DFT results

| crystal | space group | system | method | remark | result |
|---|---|---|---|---|---|
| MgZn3Sn2O8 | Pm | - | MACE-MPA-0 (machine-learned potential) | - | formation energy -1.82 eV per atom |
| (111)-oriented cuprite-type disilver oxide surface | - | d<sub>slab</sub> = 5.4 Å | PBE+D3(BJ) | doubtful: it includes the strain energy of another functional's geometry | surface energy 0.75 J/m² |
| MgCd4SSe4 | Imm2 | As substituting for Se (site 2 of 4), 25% As | SCAN | doubtful | calculated widest gap near the Fermi level 0.612 eV |
| cubic Ge<sub>7</sub>C | #215 | - | GFN1-xTB (tight binding) | - | density of states within about 0.4 eV of the Fermi level 0.133 states/eV per atom; shear modulus (Hill average) 36.74 GPa; Young's modulus (Hill average) 96.20 GPa; highest zone-centre vibration of the computed cell 310.8 cm⁻¹; energy of mixing from Ge and C in the Fd-3m structure 428.7 meV/atom; Poisson's ratio (Hill average) 0.309 |
| rhombohedral ScAlIn<sub>2</sub>O<sub>6</sub> | #146 | - | DFT (PBEsol) | - | elastic constant C44 74.61 GPa; highest zone-centre vibration of the computed cell 631.0 cm⁻¹; energy of mixing from ScIn3O6 and ScAl3O6 in the R3 structure 30.13 meV/atom; Poisson's ratio (Hill average) 0.317; longitudinal speed of sound in a polycrystal 7.015 km/s; transverse speed of sound in a polycrystal 3.634 km/s |
| PdNiGe2 | Pmn21 | (100) surface, 3.6 Å film | DFT (r2SCAN) | - | density of states within about 0.4 eV of the Fermi level 0.543 states/eV per atom |
| orthorhombic ordered SnS<sub>1.5</sub>Se<sub>0.5</sub> | #44 | Sb-on-Sn substitution (SbSn) (next to 4 S and 2 Se), on 1 of 8 sublattice sites | DFT (PBEsol) | - | lattice constant a 7.356 Å; lattice constant b 7.472 Å; lattice constant c 10.47 Å; mean distance from the doped site to its 6 nearest neighbours 2.671 Å; change in volume per atom -0.019 % |
| tetragonal Ge<sub>2</sub>CO<sub>2</sub> | #119 | - | r2SCAN+D3(BJ) | - | lattice constant a 3.119 Å; lattice constant c 12.03 Å; density 5.370 g/cm³; mean distance to the nearest neighbour 1.830 Å; mean spacing of the layers 6.015 Å |